Computed values

compound	symmetry	case	method	remark	result
orthorhombic W3Y2O12	-	electrons as charge carriers	DFT-HSE06	-	highest power factor over relaxation time (600 K) 11 ×10¹⁰ W/(m K² s); highest power factor over relaxation time (900 K) 11 ×10¹⁰ W/(m K² s)
Cu2SrO4	#88	holes	HSE06 + SOC	The holes are so heavy that they may hop rather than move in bands, which the calculation assumes	highest power factor over relaxation time (300 K) 25 ×10¹⁰ W/(m K² s); highest power factor over relaxation time (600 K) 27 ×10¹⁰ W/(m K² s); highest power factor over relaxation time (900 K) 26 ×10¹⁰ W/(m K² s)
AgPSe3	#12	holes	HSE06 + SOC	-	highest power factor over relaxation time (300 K) 24 ×10¹⁰ W/(m K² s); highest power factor over relaxation time (600 K) 46 ×10¹⁰ W/(m K² s); highest power factor over relaxation time (900 K) 65 ×10¹⁰ W/(m K² s)
CsOH	#62	electrons as charge carriers	HSE06 + SOC	-	highest power factor over relaxation time (with a coefficient of at least 100 microvolt per K, 300 K) 2.6 ×10¹⁰ W/(m K² s); highest power factor over relaxation time (with a coefficient of at least 100 microvolt per K, 600 K) 19 ×10¹⁰ W/(m K² s)
Sn2InBi3Se8	#12	holes	r2SCAN + SOC	The undoped crystal's own electrons and holes change the coefficient by 10 μV/K or more up to 10²⁰ per cm³ at 300 K, up to 10²⁰ at 600 K and up to 10²¹ at 900 K, and the second set's often at heavier doping and lower temperature too. Those values, of which some even have their sign reversed, hang on the gap, and on giving electrons and holes the same relaxation time. r2SCAN usually makes a gap too narrow. HSE06 gives these bands a gap of 0.08 eV	highest power factor over relaxation time (300 K) 9.7 ×10¹⁰ W/(m K² s); highest power factor over relaxation time (600 K) 14 ×10¹⁰ W/(m K² s)
BiAsSe3	#11	holes	r2SCAN + SOC	The undoped crystal's own electrons and holes change the coefficient by 10 μV/K or more up to 10¹⁸ per cm³ at 300 K, up to 10¹⁹ at 600 K and up to 10²⁰ at 900 K, and the second set's often at heavier doping and lower temperature too. Those values hang on the gap, and on giving electrons and holes the same relaxation time. r2SCAN usually makes a gap too narrow. HSE06 gives these bands a gap of 0.30 eV	highest power factor over relaxation time (300 K) 8.7 ×10¹⁰ W/(m K² s); highest power factor over relaxation time (600 K) 22 ×10¹⁰ W/(m K² s)
Ba2TiS4	Pnma	electrons	HSE06 + SOC	-	highest power factor over relaxation time (900 K) 15 ×10¹⁰ W/(m K² s)
CrO2F2	P21/c	holes	r2SCAN + SOC	The holes are so heavy that they may hop rather than move in bands, which the calculation assumes	highest power factor over relaxation time (300 K) 7.0 ×10¹⁰ W/(m K² s)
Ti7Ba2O16	#148	electrons as charge carriers	r2SCAN + SOC	The electrons are so heavy that they may hop rather than move in bands, which the calculation assumes	highest power factor over relaxation time (900 K) 26 ×10¹⁰ W/(m K² s)
type-II clathrate Ge	-	holes	r2SCAN + SOC	The undoped crystal's own electrons and holes change the coefficient by 10 μV/K or more up to 10¹⁸ per cm³ at 900 K, and the second set's often at heavier doping and lower temperature too. Those values hang on the gap, and on giving electrons and holes the same relaxation time. r2SCAN usually makes a gap too narrow. In the DFT code and without spin-orbit coupling, HSE06 gives these bands a gap of 1.43 eV	highest power factor over relaxation time (600 K) 33 ×10¹⁰ W/(m K² s); highest power factor over relaxation time (900 K) 45 ×10¹⁰ W/(m K² s)
PtTaS5	#63	holes	HSE06 + SOC	-	highest power factor over relaxation time (300 K) 0.93 ×10¹⁰ W/(m K² s); highest power factor over relaxation time (600 K) 1.4 ×10¹⁰ W/(m K² s)
Hf2Ru3Sb2	R3m	electrons	HSE06 + SOC	-	highest power factor over relaxation time (300 K) 38 ×10¹⁰ W/(m K² s); highest power factor over relaxation time (600 K) 53 ×10¹⁰ W/(m K² s); highest power factor over relaxation time (900 K) 57 ×10¹⁰ W/(m K² s)
Ga7Cs	#166	holes	r2SCAN + SOC	The undoped crystal's own electrons and holes change the coefficient by 10 μV/K or more up to 10²⁰ per cm³ at 300 K, up to 10²⁰ at 600 K and up to 10²⁰ at 900 K, and the second set's often at heavier doping and lower temperature too. Those values, of which some even have their sign reversed, hang on the overlap, and on giving electrons and holes the same relaxation time. r2SCAN can close a real gap. HSE06 gives these bands no gap	highest power factor over relaxation time (600 K) 0.029 ×10¹⁰ W/(m K² s); highest power factor over relaxation time (900 K) 0.0072 ×10¹⁰ W/(m K² s)
D024 Pt3Hf	#194	holes	r2SCAN + SOC	The undoped crystal's own electrons and holes change the coefficient by 10 μV/K or more up to 10²⁰ per cm³ at 300 K, up to 10²¹ at 600 K and up to 10²¹ at 900 K, and the second set's often at heavier doping and lower temperature too. Those values, of which some even have their sign reversed, hang on the overlap, and on giving electrons and holes the same relaxation time	highest power factor over relaxation time (300 K) 1.6 ×10¹⁰ W/(m K² s)
In5CuSe4S4	#111	holes	HSE06 + SOC	-	highest power factor over relaxation time (300 K) 15 ×10¹⁰ W/(m K² s)
ScYLa2O6	#14	electrons as charge carriers	r2SCAN + SOC	-	highest power factor over relaxation time (900 K) 17 ×10¹⁰ W/(m K² s)